the gas-phase proton-transfer reaction InCl3 + CH3SH → In(CH3S)Cl2 + HCl was studied in CCSD(T)//ωB97X-D3(BJ) (remark: the same calculation in ωB97M-V missed its lab check on activation energies; the saddle lies below the separated products; its basis overbinds saddles with such heavy atoms, so the barrier is probably too low), where its activation enthalpy at 298 K (from separated reactants, singlet path) equals -8.5 kJ/mol.
the gas-phase proton-transfer reaction Ru(OH)F4 + H2O → Ru(OH)2F3 + HF was studied in PBE0-D3(BJ)//ωB97X-D3(BJ) (remark: the same calculation in ωB97M-V missed its lab check on activation energies; spin-contaminated), where its activation enthalpy at 298 K (from separated reactants, doublet path) equals 2.9 kJ/mol.
the gas-phase protolysis of the Ta–Cp bond in TaCp(CO)4 by PH3, giving Ta(PH2)(CO)4 + CpH was studied in ωB97M-V//ωB97X-D3(BJ) (remark: this method missed its lab check on activation energies; the saddle lies below the separated products), where its activation enthalpy at 298 K (from separated reactants, singlet path) equals 220.0 kJ/mol.
Within r²SCAN-D4//ωB97X-D3(BJ), the gas-phase addition OsO4 + N2H4 → OsO3(NH2NH)(OH) (remark: not checked against measurements; part of the path wasn't followed, so the barrier may be higher) is found to have an activation enthalpy at 298 K (from separated reactants, singlet path) of 71.2 kJ/mol.
Within PBE0-D3(BJ)//ωB97X-D3(BJ), the gas-phase ligand exchange Ti(C2H5)Cl3 + Zn(C2H5)2 → Ti(C2H5)2Cl2 + Zn(C2H5)Cl (remark: not checked against measurements; the saddle lies below the separated products; a lower saddle may exist) is found to have an activation enthalpy at 298 K (from separated reactants, singlet path) of -3.7 kJ/mol.
Within PW6B95-D3(BJ)//ωB97X-D3(BJ), the gas-phase protolysis Ti(N(CH3)2)2Cl2 + HI → Ti(N(CH3)2)2ClI + HCl (remark: the same calculation in ωB97M-V missed its lab check on activation energies) is found to have an activation enthalpy at 298 K (from separated reactants, singlet path) of 33.0 kJ/mol.
the Cp2WH2 + BCl3 → Cp2W(H)Cl + BHCl2 exchange in the gas phase was studied in PBE0-D3(BJ)//ωB97X-D3(BJ) (remark: not checked against measurements), where its activation enthalpy at 298 K (from separated reactants, singlet path) equals 41.9 kJ/mol.
Within PW6B95-D3(BJ)//ωB97X-D3(BJ), the gas-phase protolysis SiH(N(CH3)2)3 + HCOOH → Si(N(CH3)2)3(OCHO) + H2 (remark: the same calculation in ωB97M-V missed its lab check on activation energies) is found to have an activation enthalpy at 298 K (from separated reactants, singlet path) of 102.1 kJ/mol.
the gas-phase addition Mo((CH3)3CN)2Cl2 + HCl → Mo((CH3)3CNH)((CH3)3CN)Cl3 was studied in r²SCAN-D4//ωB97X-D3(BJ) (remark: not checked against measurements), where its activation enthalpy at 298 K (from separated reactants, singlet path) equals -6.2 kJ/mol.
the gas-phase ligand exchange Co(CH2CHCH2)(CO)3 + AlH(CH3)2 → CoH(CO)3 + Al(CH2CHCH2)(CH3)2 was studied in PBE0-D3(BJ)//ωB97X-D3(BJ) (ωB97X-V for some structures) (remark: not checked against measurements; the saddle lies below the separated products), where its activation enthalpy at 298 K (from separated reactants, singlet path) equals 44.1 kJ/mol.
Within PBE0-D3(BJ)//ωB97X-D3(BJ), the gas-phase proton-transfer reaction W(NH2)3Br2 + NH3 → W(NH2)4Br + HBr (remark: the same calculation in ωB97M-V missed its lab check on activation energies; the saddle lies below the separated products; strong spin-orbit coupling is left out) is found to have an activation enthalpy at 298 K (from separated reactants, doublet path) of 31.8 kJ/mol.
the bimolecular gas-phase exchange MoO(CH3)2Cl2 + Al(CH3)3 → MoO(CH3)3Cl + Al(CH3)2Cl was studied in ωB97M-V//ωB97X-D3(BJ) (ωB97X-V for some structures) (remark: not checked against measurements), where its activation enthalpy at 298 K (from separated reactants, singlet path) equals -28.7 kJ/mol.
Within PW6B95-D3(BJ)//ωB97X-D3(BJ), the gas-phase oxidative addition NbHCp2 + CH3OH → NbH2(CH3O)Cp2 (remark: the same calculation in ωB97M-V missed its lab check on activation energies) is found to have an activation enthalpy at 298 K (from separated reactants, singlet path) of 12.3 kJ/mol.
Within CCSD(T)//ωB97X-D3(BJ), the abstraction reaction Sn(CH3)4 + H → Sn(CH2)(CH3)3 + H2 in the gas phase (remark: the same calculation in ωB97M-V missed its lab check on activation energies; its basis overbinds saddles with such heavy atoms, so the barrier is probably too low) is found to have an activation enthalpy at 298 K (from separated reactants, doublet path) of 38.8 kJ/mol.
Within PW6B95-D3(BJ)//ωB97X-D3(BJ), the gas-phase protolysis AlH(CH3)2 + CH3SH → AlH(CH3S)(CH3) + CH4 (remark: the same calculation in ωB97M-V missed its lab check on activation energies) is found to have an activation enthalpy at 298 K (from separated reactants, singlet path) of 7.9 kJ/mol.
Within r²SCAN-D4//ωB97X-D3(BJ), the bimolecular gas-phase exchange SiHF3 + BH3 → SiH2F2 + BH2F (remark: not checked against measurements) is found to have an activation enthalpy at 298 K (from separated reactants, singlet path) of 44.4 kJ/mol.
the protolysis reaction ScBr3(g) + CH3C(O)OH(g) → Sc(CH3C(O)O)Br2(g) + HBr(g) was studied in CCSD(T)//ωB97X-D3(BJ) (remark: the same calculation in ωB97M-V missed its lab check on activation energies; the saddle lies below the separated products; its basis overbinds saddles with such heavy atoms, so the barrier is probably too low), where its activation enthalpy at 298 K (from separated reactants, singlet path) equals -83.0 kJ/mol.
Within CCSD(T)//ωB97X-D3(BJ), the bimolecular gas-phase exchange SiH3N(CH3)2 + SnCl4 → SiH2ClN(CH3)2 + SnHCl3 (remark: not checked against measurements; its basis overbinds saddles with such heavy atoms, so the barrier is probably too low) is found to have an activation enthalpy at 298 K (from separated reactants, singlet path) of 89.5 kJ/mol.
the gas-phase protolysis TaH3Cp2 + N2H4 → TaH2(NH2NH)Cp2 + H2 was studied in ωB97M-V//ωB97X-D3(BJ) (remark: this method missed its lab check on activation energies; part of the path wasn't followed, so the barrier may be higher), where its activation enthalpy at 298 K (from separated reactants, singlet path) equals 190.9 kJ/mol.
Within r²SCAN-D4//ωB97X-D3(BJ), the gas-phase oxidative addition of SiHCl3 to Pt(CH2CHCH2)2 to form PtH(CH2CHCH2)2(SiCl3) (remark: the same calculation in ωB97M-V missed its lab check on activation energies) is found to have an activation enthalpy at 298 K (from separated reactants, singlet path) of 28.0 kJ/mol.
Within r²SCAN-D4//ωB97X-D3(BJ), HfCl4 + Si2Cl6 → Hf(SiCl3)Cl3 + SiCl4 (silylation, gas phase) (remark: not checked against measurements) is found to have an activation enthalpy at 298 K (from separated reactants, singlet path) of 188.0 kJ/mol.
the bimolecular gas-phase exchange Ta(CH3O)2(CH3)3 + Al(CH3)3 → Ta(CH3O)(CH3)4 + Al(CH3O)(CH3)2 was studied in r²SCAN-D4//ωB97X-D3(BJ) (remark: not checked against measurements; the saddle lies below the separated products), where its activation enthalpy at 298 K (from separated reactants, singlet path) equals 17.5 kJ/mol.
the gas-phase protolysis MoO2(acac)2 + HI → MoO2(acac)I + Hacac (Hacac: acetylacetone (enol), acac: acetylacetonate) was studied in PBE0-D3(BJ)//ωB97X-D3(BJ) (remark: the same calculation in ωB97M-V missed its lab check on activation energies), where its activation enthalpy at 298 K (from separated reactants, singlet path) equals 35.8 kJ/mol.
Within PW6B95-D3(BJ)//ωB97X-D3(BJ), the gas-phase proton-transfer reaction In(CH3)(OH)2 + H2O → In(OH)3 + CH4 (remark: the same calculation in ωB97M-V missed its lab check on activation energies) is found to have an activation enthalpy at 298 K (from separated reactants, singlet path) of 81.0 kJ/mol.